Calculated properties

We ran LAK on r²SCAN geometries on an O atom (bonded to 2 In and 2 Ga; 3.33 Å from the defect) at an O vacancy with one H 6.0 Å away (charge -1; as H on metal; the missing O was bonded to 1 In and 2 Ga; the metals nearest to the vacant site are In at 2.0 Å, Zn at 2.3 Å, Ga at 2.5 Å, Ga at 3.0 Å and In at 3.1 Å) in amorphous In-Ga-Zn-O (In:Ga:Zn = 2:3:1) (remark: such values missed their lab check; a learned potential made the glass; it may ionize in a larger cell; metals trap two of the electrons, and in HSE06 such forms are almost never as stable as charge +1; the sign means little, as η is near 1) and found that its oxygen-17 quadrupolar coupling C_Q is -3.09 MHz.
We ran rev-vdW-DF2 on the reaction Al(N(CH3)2)Cl2* → Al(N(CH3)2)Cl* + Cl* on Al-terminated Ni2Al3(10-11) (remark: this method puts whole depositions too far uphill) and found that its ΔEr (each adsorbed species calculated separately) is 0.04 eV.
We ran RPBE on r²SCAN geometries on Pt substituting for Ta in amorphous Ru₅₀Ta₅₀ (mean over sites) (remark: not checked against measurements; a learned potential made the glass; only 2 sites gave a value; sites were chosen for an easy hop of the host's atom) and found that its impurity–vacancy binding energy with a neighboring V_Ta (positive values mean attraction) is 0.05 eV and its Em into a neighbouring V_Ta is 1.15 eV.
We ran HSE06 on Sc on Al's site next to a vacancy of N in wurtzite AlN (P63mc) (charge +2, spin 1/2, about Cs symmetry, nucleus: Al with 4 N at 1.88 to 1.93 Å, 5.36 Å from the atom with the most spin, mean of 2 alike) and found that its e²qQ/h of ²⁷Al is 3.72 MHz, its EFG asymmetry parameter η is 0.71, its Voronoi spin population of the atom is 0.004 electrons, its atomic s spin population ρs (PAW sphere) is 0.001 electrons and its l = 1 component of the spin population in the atom's PAW sphere is 0.001 electrons.
When a defect pair of a vacant In site and a Se atom occupying a P lattice site (Va(In)–Se(P)) in InP (charge -1, spin 1/2, about Cs symmetry, nucleus: In with 4 P at 2.55 to 2.57 Å, 2.55 Å from the atom with the most spin) is calculated with PBEsol on HSE06 geometries (remark: the isotropic part lacks core polarization), the Fermi contact hyperfine parameter a of ¹¹⁵In is -71.6 MHz and the b(¹¹⁵In) (A∥ = a + 2b) is -1.27 MHz.
When the metathesis reaction TiHCl₃ + BH₃ → TiH₂Cl₂ + BH₂Cl in the gas phase is calculated with ωB97X-D3(BJ), the newly formed Ti–H bond distance in product 1 is 1.67 angstrom, the Ti–H Mayer bond order in the first product (new bond) is 0.97 and the q_Ti (Hirshfeld, product 1) is 0.48 e.
When the antimony recoil atom in GaSb (#216) (bonded to 4 Ga, 144-atom cell at 0 K, kicked about 3° off [111], 68° from pointing at a bonded neighbour, on a line that passes 2.3 Å from the Ga atom 4.5 Å ahead, one trajectory after a recoil of 11.9 eV) is calculated with r²SCAN molecular dynamics, the PE at 78.29 fs, referenced to the perfect lattice is 7.93 eV, the PE at 115.92 fs, referenced to the perfect lattice is 8.64 eV, the PE at 175.92 fs, referenced to the perfect lattice is 9.62 eV, the PE at 258.42 fs, referenced to the perfect lattice is 9.75 eV, the PE at 385.92 fs, referenced to the perfect lattice is 8.51 eV and the PE at 573.42 fs, referenced to the perfect lattice is 7.72 eV.
When a defect pair of a Cd atom occupying a Ga lattice site and a Cd atom occupying a Ga lattice site (Cd(Ga)–Cd(Ga)) in GaN (charge -1, spin 1/2, about Cs symmetry) is calculated with HSE06, the summed spin population Σρ(Cd) is 0.06 electrons, the summed spin population Σρ(Ga) is -0.02 electrons and the summed spin population Σρ(N) is 0.96 electrons.
We ran PBEsol on HSE06 geometries on C on O's site next to Sr on Hf's site in HfZrO4 (Pc) (polar orthorhombic phase, Hf and Zr in alternate (001) planes, charge -1, spin 1/2, on the O site with 2 Hf and 1 Zr at a mean 2.11 Å, about C1 symmetry, nucleus: Sr with 7 O at 2.36 to 3.06 Å and 1 C at 2.61 Å, part of the defect, 2.61 Å from the atom with the most spin) (remark: the isotropic part lacks core polarization) and found that its isotropic HFC of ⁸⁷Sr is 2.47 MHz and its b(⁸⁷Sr) (hyperfine convention A∥ = a + 2b) is -0.63 MHz.
When an ordered monolayer of the amine C8H19N (R-NH2 → RNH2*, R = octyl) on uncoated ZrN(100) substrate (4.77 molecules per nm², 1 per cell) is calculated with rev-vdW-DF2 (remark: this kind of calculation missed its lab check; such changes were mostly too negative; its size may be too small, as electrons can leak through the layer), the work function shift ΔΦ on coating is -1.09 eV.
We ran HSE06 on an O atom (bonded to 3 Al at 1.73 to 2.03 Å; 3.3 Å from the defect's centre; 2.5 Å into the amorphous Al2O3 from the interface) at a Si dangling bond (backed by two Si and one O) (charge -1; 0.6 Å into the Si from the interface) in a stack of Al₂O₃ on (001)-oriented Si (remark: one small model of the interface) and found that its O IAO charge (ground state) is -0.91 e.
When the transition state of the gas-phase reaction CoCp2 + SiCl(OSiH3)3 → CoCpCl + Si(OSiH3)3(cyclo[CHCHCHCHCH]) (doublet path; second reactant: a molecular model of a chloride; surface modeled: silica) is calculated with ωB97X-D3(BJ), the forming Si–C bond length is 1.89 angstrom and the Mayer bond order of the incipient Si···C bond is 0.91.
When the band of the C-H stretch of CH bonded to two C and Ru (5 modes per cell) at the reacting site after the step RuCp2 → Ru(C5H5)* + C5H5* on iridium(111) carrying a quarter monolayer of oxygen in fcc hollows, (2×2) (1.0 nm² cell) is calculated with r²SCAN+rVV10 (remark: the product may have lower forms), the avg. bond length (stretching bonds) is 1.081 angstrom and the Cartesian IFC between the bonded atoms in the bond direction is 33.9 eV/Å².
We ran r²SCAN on an O atom (bonded to 3 In and 1 Zn; 2.65 Å from the defect) at an O vacancy with one H 2.9 Å away (charge -1; as H on metal; the missing O was bonded to 2 In, 1 Ga and 1 Zn; the metals nearest to the vacant site are Ga at 1.4 Å, In at 2.0 Å, In at 2.2 Å, Zn at 2.4 Å and Ga at 3.2 Å) in amorphous In-Ga-Zn-O (In:Ga:Zn = 3:1:1) (remark: such values missed their lab check; a learned potential made the glass; the structure isn't a minimum in HSE06; it may ionize in a larger cell; metals trap two of the electrons, and in HSE06 such forms are almost never as stable as charge +1) and found that its oxygen-17 quadrupolar coupling C_Q is -2.45 MHz and its EFG asymmetry parameter η is 0.68.
We ran r²SCAN on the recoil ejection of F from the surface of initially clean Al(111) with 4.8 F atoms added per nm² (kick along the outward normal to the F atom, which has 1 F-Al bond to the surface and is outermost, 0.83 nm² cell at 0 K) (remark: this method missed its lab check on differences between elements' cohesive energies) and found that its vertical dissociation energy for removing a neutral fluorine atom at fixed geometry is 7.03 eV.
We ran PBEsol on NiGe (#62) (MnP-type structure, axes b < a < c, in tension along [001], other stresses relaxed) (remark: not checked against measurements) and found that its engineering strain at the peak of the tensile stress–strain curve is 10 %.
When an In atom (bonded to 5 O; to 6 O without the defect; 2.00 Å from the defect) at an O vacancy (charge +2; the missing O was bonded to 2 In and 1 Ga; nearest metals In at 2.0 Å, Ga at 2.1 Å, Ga at 2.5 Å, In at 2.7 Å and Ga at 3.3 Å) in a-InGaZnO₄ obtained at a quenching rate of 3 K ps⁻¹ is calculated with HSE06 on r²SCAN geometries (remark: such values missed their lab check, which had only other elements; a learned potential made the glass), the ¹¹⁵In C_Q is 342 MHz.
We ran RPBE + transition-state theory with a kT/h prefactor on an intact C–O bond near the interface between SiO₂ and 4H-SiC(11̄00) (0.4 Å into the amorphous SiO2 from interface 1, total charge 0, reaction: C-O + H2O → C-OH + H-O) (remark: one path at one site in one model; may include a change elsewhere in the stack; the reactants have a lower arrangement; not checked against measurements) and found that its base-10 logarithm of the zero-point-corrected forward rate in s⁻¹ at 125 °C is -8.2 and its base-10 logarithm of the zero-point-corrected forward rate in s⁻¹ at 400 °C is 0.6.
We ran DD-PBE0 on HSE06 geometries on a Pt atom occupying a Mg lattice site (Pt(Mg)) in MgO (charge +1, spin 1/2, about D4h symmetry, nucleus: Mg with 6 O at 2.07 to 2.18 Å, 4.24 Å from the atom with the most spin, mean of 4 alike) (remark: the isotropic part lacks core polarization) and found that its isotropic HFCC of magnesium-25 is -0.48 MHz and its axial component b of the ²⁵Mg hyperfine tensor (A∥ = A_iso + 2b) is -0.09 MHz.
When gaseous Hf(NHMe)(NMe2)3⁺ (doublet, cation of: tris(dimethylamido)(methylamido)hafnium) is calculated with ωB97X-D3(BJ), the minimum Hf–N distance between central atom and ligand is 2.002 angstrom, the longest centre–ligand distance r_max(Hf–N) is 2.251 angstrom, the minimum N-Hf-N angle is 100 ° and the max. bond angle N-Hf-N is 115 °.
When crystalline InGaZnO₄ (R3m) containing 7.7×10²⁰ cm⁻³ of substitutional Pb on 6.25% of the Ga positions (crystal with Ga and Zn in separate layers, periodic array of neutral dopants, at the undoped r2SCAN lattice) is calculated with r²SCAN (remark: not checked against measurements), the mean linear strain ε_lin if the fixed-cell constraint were released is 0.399 %, the lattice strain parallel to c on releasing the cell constraint is 0.309 %, the lattice strain perpendicular to the c axis upon cell relaxation is 0.444 %, the Δa/a per unit doping concentration is 5.21 Å³ and the calculated strain-induced band-gap shift (dopant lattice strain only) is -0.044 eV.
When an H on metal at an O vacancy holding one H (charge +1) in amorphous In-Ga oxide (In:Ga = 3:1) is calculated with HSE06 on r²SCAN geometries (remark: such values missed their lab check, which had only other elements; a learned potential made the glass; some sites aren't minima in HSE06; some sites include a lasting rearrangement of the glass), the ²H NQCC magnitude abs(C_Q), averaged over the 6 sites where it is bonded to 1 In and 1 Ga is 0.067 MHz.
We ran r²SCAN on anatase TiO₂ (I41/amd) with F at 3.12% of the O positions and a dopant density of 1.8 × 10²¹ /cm³ (periodic array of neutral dopants, at the undoped r2SCAN lattice, no spin-orbit coupling) (remark: not checked against measurements) and found that its ratio of free-electron concentration to dopant concentration is 1.
When the band of the O-H stretch of weakly hydrogen-bonded OH bonded to Si (the lower in wavenumber of 2 such; 2 modes per cell) at the reacting site after the step O-SiMe3* + AlCl3 → O-AlCl2* + SiMe3Cl (earlier: SiMe3(NMe2) binds at O-H and loses NMe2 as HNMe2) on α-cristobalite SiO2(101) with 4.9 single silanols per nm² (1.6 nm² cell) is calculated with PBEsol (remark: not checked against measurements; the product may have lower forms), the infrared intensity per cell for polarization perpendicular to the surface is 110 km/mol.
We ran PBEsol with a finer k-mesh on r²SCAN+rVV10 geometries on a shorted capacitor of wurtzite Ga0.67Sc0.33N (0001) between Ti-ended TiB2(0001) electrodes (8 cation planes thick, ordered alloy with zigzag chains of the rarer cation, AlB2-type TiB2 strained to fit the film, single domain) (remark: the same calculation in HSE06 missed its lab check; the electrode is strained by up to 5.3%; an interface reacted; rough, as the potential in the film isn't linear) and found that its conduction-band offset from the electrode Fermi level (P away from the interface) is 0.66 eV, its Φn (P pointing toward the interface) is 1.04 eV, its hole injection barrier at the electrode from which the polarization points away is 2.33 eV and its φBp at the interface where P points from the film into the electrode is 1.96 eV.
We ran RPBE on Zn_3/θ-TaN(0001) with 1 ML NH occupying the next N sites (lowest form found, unreacted with the surface) (remark: the same calculation in r2SCAN+rVV10 missed its lab check; a cluster changed between flat and heaped in this method; an idealized termination) and found that its energy per atom to break the cluster up completely into isolated adatoms on the surface is 0.04 eV, its formation energy per atom with respect to bulk metal is 0.70 eV and its cohesive energy per atom of the adsorbed cluster, including its bonding to the surface, vs. free atoms (positive = bound) is 0.04 eV.
We ran r²SCAN-D4/SMD//B3LYP-D4 on cleavage of the Si–O bond in Si(CH₃)(OH)₂-OSiH₃, a molecular model of low-k organosilicate glass, by the HF₂⁻ ion in water (1 further explicit water, etchant at 1 mol/L, associative path) (remark: this method missed its lab check; the change with temperature is unreliable; with so few waters the barrier may be far off) and found that its log10 of the Eyring rate constant per bond (s⁻¹) at 80 °C and 1 M etchant is 4.1.
When the elementary step cyclo[CH₂CH₂CH₂CHCH₂CH₂CHCH]* → 1,5-COD* + H* over Rh(100) (cod: 1,5-cyclooctadiene) is calculated with rev-vdW-DF2, the C-H bond length in the transition state (breaking bond) is 1.37 angstrom, the magnitude of the imaginary frequency at the transition state in the rigid-slab approximation is 305 cm⁻¹, the total net Bader charge of the adsorbed species in the TS geometry is -0.09 e and the zero-point vibrational energy correction to the forward reaction barrier is -0.09 eV.
We ran r²SCAN+rVV10 on Ti-doped polar orthorhombic Hf₀.₅Zr₀.₅O₂ (Pca2₁) with Ti on 12.5% of cation sites ((001) film at -2% biaxial strain, one quasi-random Hf14Zr14Ti4O64 cell) and found that its mass per unit volume is 8.092 g/cm3 and its effective polar-mode frequency is 314 cm⁻¹.
We ran r²SCAN on an H atom (neighbours Ga at 1.66 Å (which has 3 O), Ga at 1.92 Å (4 O), Zn at 2.21 Å (4 O); nearest O at 2.39 and 2.45 Å) at an O vacancy holding one H (charge +1; as H on metal; the missing O was bonded to 2 Ga and 1 Zn; nearest metals Ga at 1.8 Å, Ga at 1.9 Å, Zn at 2.6 Å, Zn at 2.9 Å and Ga at 3.3 Å) in amorphous GaZnO_x (Ga/Zn = 1/1) (remark: such values missed their lab check, which had only other elements; a learned potential made the glass) and found that its C_Q (e²qQ/h) of ²H is 0.076 MHz and its EFG asymmetry parameter η is 0.14.
We ran ωB97X-D3(BJ) on the post-reactive complex for MoH(O)₂Br + SiH₄ → MoH₂(O)₂ + SiH₃Br (ligand exchange, gas phase) (singlet) and found that its entropy minus the summed entropies of the isolated reactants, all at 1 bar and 298 K is -135.4 J/(mol K) and its sum of Hirshfeld atomic charges Σq over the fragment from reactant 1 is -0.08 e.
We ran r²SCAN on HSE06 geometries on a defect pair of a Li atom occupying a Ga lattice site and a F atom occupying an O lattice site (Li(Ga)–F(O)) in monoclinic Ga₂O₃ (charge +1, spin 1, on the Ga site with 4 O at a mean 1.84 Å and the O site with 3 Ga at a mean 1.91 Å, about Cs symmetry, nucleus: Ga with 4 O at 1.82 to 1.89 Å, 1.89 Å from the atom with the most spin, mean of 2 alike) (remark: the sign means little, as η is near 1) and found that its ⁶⁹Ga quadrupole coupling constant is 20.9 MHz.